Calculated properties

[ωB97M-V without VV10//ωB97X-D3(BJ)] gaseous Te(SiH3)2, name: bis(silyl)tellurium (remark: not checked against measurements): mean static electronic polarizability = 14.9 Å³